Computed values

Within DD-PBE0 on HSE06 geometries, the N-Mg pair (N_{O}–Mg_{Ga}) in beta-Ga2O3 (charge +3, spin 1/2, on the O site with 3 Ga at a mean 1.91 Å and the Ga site with 6 O at a mean 2.00 Å, about C1 symmetry, nucleus: Ga with 3 O at 1.78 to 1.81 Å and 1 N at 2.17 Å, 2.17 Å from the atom with the most spin) is found to have a ⁶⁹Ga quadrupolar coupling constant C_Q of 72.1 MHz and a net unpaired spin inside the atomic Voronoi polyhedron of 0.001 electrons.

Within r2SCAN on HSE06 geometries, the F-Ca pair (F_{N}–Ca_{Ga}) in GaN (charge 0, spin 1/2, about C1 symmetry, nucleus: Ga with 4 N at 1.93 to 1.95 Å, 3.12 Å from the atom with the most spin) (remark: this charge is never the stable one) is found to have a ⁶⁹Ga quadrupolar coupling constant C_Q of 2.91 MHz and a net unpaired spin inside the atomic Voronoi polyhedron of 0.012 electrons.

Ga on Al's site next to Si on Al's site in theta-Al2O3 [C2/m] (charge 0, spin 1/2, on the Al site with 4 O at a mean 1.77 Å and the Al site with 4 O at a mean 1.77 Å, about C1 symmetry, nucleus: Ga with 4 O at 1.84 to 1.95 Å, part of the defect, 2.56 Å from the atom with the most spin) was studied in r2SCAN on HSE06 geometries (remark: this charge is never the stable one), where its ⁶⁹Ga quadrupolar coupling constant C_Q equals 26.4 MHz and its net unpaired spin inside the atomic Voronoi polyhedron equals 0.240 electrons.

The vacancy-Ga pair (V_{O}–Ga_{Zr}) in monoclinic ZrO2 [P2_1/c, no. 14] (charge 0, spin 1/2, on the O site with 3 Zr at a mean 2.09 Å, about C1 symmetry, nucleus: Ga with 5 O at 1.91 to 2.10 Å, part of the defect, 4.29 Å from the atom with the most spin) was studied in HSE06 hybrid DFT (remark: this charge is never the stable one), where its ⁶⁹Ga quadrupolar coupling constant C_Q equals 28.9 MHz, its η equals 0.13, its net unpaired spin inside the atomic Voronoi polyhedron equals 0.107 electrons, its integrated s spin density inside the atomic PAW sphere equals 0.021 electrons, its PAW-sphere p spin population of the atom equals 0.015 electrons and its d-orbital spin population in the atom's PAW sphere equals 0.004 electrons.

Within DD-PBE0 on HSE06 geometries, Ga on Hf's site next to W on Hf's site in HfZrO4 [Pc] (polar orthorhombic phase, Hf and Zr in alternate (001) planes, charge 0, spin 1/2, about C1 symmetry, nucleus: Ga with 6 O at 1.93 to 2.25 Å, part of the defect, 3.71 Å from the atom with the most spin) is found to have a ⁶⁹Ga quadrupolar coupling constant C_Q of 9.48 MHz and a net unpaired spin inside the atomic Voronoi polyhedron of 0.000 electrons.